First-principles data

Ge-I, indium–nitrogen complex (InGe–NGe), at the measured lattice, charge -1, spin 1/2, about C3v symmetry, nucleus: In with 1 N at 2.32 Å and 3 Ge at 2.60 Å, part of the defect, 3.46 Å from the atom with the most spin / r²SCAN on HSE06 geometries (remark: the cell is far too small for this state; sensitive to the k-mesh; rough, as it's sensitive to the k-mesh; the isotropic part lacks core polarization; in a test radical the isotropic part was over 25% off the all-electron value) / ¹¹⁵In isotropic hyperfine constant: -19.6 MHz / anisotropic ¹¹⁵In hyperfine interaction constant b (A∥ = a + 2b): 7.24 MHz
bixbyite In₂O₃, tin–zinc complex (SnIn–ZnIn), charge +1, spin 1/2, on the In site with 6 O at a mean 2.19 Å and the In site with 6 O at a mean 2.19 Å, about C1 symmetry, nucleus: In with 6 O at 2.12 to 2.26 Å, 2.26 Å from the atom with the most spin / HSE06 hybrid DFT (remark: a lower, rearranged state exists; the isotropic part lacks core polarization) / ¹¹⁵In isotropic hyperfine constant: -59.4 MHz / anisotropic ¹¹⁵In hyperfine interaction constant b (A∥ = a + 2b): -2.29 MHz
baddeleyite-type HfO₂, indium–tin complex (InHf–SnHf), charge 0, spin 1/2, about C1 symmetry, nucleus: In with 7 O at 2.10 to 2.38 Å, part of the defect, 2.22 Å from the atom with the most spin / r²SCAN on HSE06 geometries (remark: a lower, rearranged state exists; the isotropic part lacks core polarization) / ¹¹⁵In isotropic hyperfine constant: -68.3 MHz / anisotropic ¹¹⁵In hyperfine interaction constant b (A∥ = a + 2b): -1.72 MHz
Si-I, indium–nickel complex (In_Si–Niᵢ), charge 0, spin 1/2, about Cs symmetry, nucleus: In with 4 Si at 2.48 to 2.68 Å and 1 Ni at 2.53 Å, part of the defect, 2.53 Å from the atom with the most spin / DD-PBE0 on HSE06 geometries (remark: the isotropic part lacks core polarization) / ¹¹⁵In isotropic hyperfine constant: -19.7 MHz / anisotropic ¹¹⁵In hyperfine interaction constant b (A∥ = a + 2b): 59.3 MHz
ZnGaInO₄ (space group P2/m), tungsten–zinc complex (WIn–ZnGa), Ga and Zn ordered in rows, charge 0, spin 1, on the In site with 6 O at a mean 2.19 Å, about Cs symmetry, nucleus: In with 6 O at 2.14 to 2.24 Å, 3.34 Å from the atom with the most spin, mean of 2 alike / DD-PBE0 on HSE06 geometries (remark: sensitive to the k-mesh; the isotropic part lacks core polarization) / ¹¹⁵In isotropic hyperfine constant: 230 MHz / anisotropic ¹¹⁵In hyperfine interaction constant b (A∥ = a + 2b): 2.55 MHz
zinc-blende InP (space group F-43m), B on In's site next to interstitial H, charge 0, spin 1/2, about C3v symmetry, nucleus: In with 4 P at 2.55 to 2.56 Å, 6.29 Å from the atom with the most spin, mean of 3 alike / HSE06 hybrid DFT (remark: this charge is never the stable one; the isotropic part lacks core polarization) / ¹¹⁵In isotropic hyperfine constant: 28.2 MHz / anisotropic ¹¹⁵In hyperfine interaction constant b (A∥ = a + 2b): 3.01 MHz